DFT results

trigonal CrGa₂AsTe₃ (P3m1, #156) / r2SCAN+rVV10 (remark: the magnetic order is undecided) / largest atomic moment 3.16 μB / magnetisation 0.19 T / lead of parallel spins over the best other order 0.0 meV per magnetic atom
Magnéli phase V₄O₇ / r2SCAN+U / calculated band gap 0.34 eV [experiment: band gap 0.15 eV]
tetragonal CuNaS (P4/nmm, #129), compare: mixture / DFT (LDA) / volume in LDA 15.56 Å³ per atom / formation energy in LDA -0.688 eV per atom
orthorhombic HfCs₂SeS₂ (Cmcm, #63) / DFT (r2SCAN) / calculated least direct gap 2.29 eV